DFT results

Formula, System, Theory, Remark, Result
OH-terminated α-cristobalite SiO2(101) with 4.9 OH nm⁻² as single silanols, "reaction Y-O-H* + SiH3(NiPr2) → Y-O-SiH3* + HNiPr2 (next cycle's ligand exchange; following O-H* + YCp3 → O-Y(C5H5)2* + CpH and then O-Y(C5H5)2* + H2O → O-Y(C5H5)(OH)* + CpH and then O-Y(C5H5)(OH)* + H2O → O-Y(OH)2* + CpH; the grafted Y is bonded to three O and one OH of the surface), simulation cell of area 1.63 nm²", HSE06-D3(BJ)//r²SCAN+rVV10, "not checked against measurements; a surface group had already gained or lost an atom, unlike in the equation; the reference surface relaxed to a lower form; the starting fragment isn't quite the equation's", energy of adsorption of the unreacted species (exothermic taken as negative) -0.82 eV; ΔE_rxn (separated reactants → separated products) -0.91 eV; E(adsorbed products before desorption) − E(separated reactants) -1.34 eV; desorption energy of the gas-phase product 0.43 eV
H-covered Si(100)-(2×1) at 1 ML (one H per dimer atom), "reaction Si-H* + Mn(iPr-amd)2 → Si-Mn(iPr-amd)* + HiPr-amd (ligand exchange on a hydrogen-ended surface; iPr-amd = N,N'-diisopropylacetamidinato), surface supercell of 1.18 nm²", HSE06-D3(BJ)//r²SCAN+rVV10, not checked against measurements, "precursor-state adsorption energy before reaction (negative = bound) -1.07 eV; ΔE_rxn from the separated reactants to the separated products 0.27 eV; best-site reaction energy including product desorption, from separated reactants to separated products (best of the sites found) 0.04 eV; energy of reaction from isolated reactants to adsorbed products, before any product desorbs -1.40 eV; desorption energy of the gaseous product 1.66 eV"
"Ge(111), with one H on each top Ge atom", "etch step (*Ge)GeH2(OH) + H2O(g) → *GeH + GeH2(OH)2(g) (H2O breaking the last Ge-Ge back bond), 1.25 nm² cell", rev-vdW-DF2//r²SCAN+rVV10, not checked against measurements, adsorption energy of the pre-reaction complex (negative if exothermic) -0.31 eV; ΔE (separated reactants → separated products) 0.32 eV; ΔE_rxn from isolated reactants to adsorbed products (before desorption) 0.15 eV; desorption energy of the gas-phase product 0.17 eV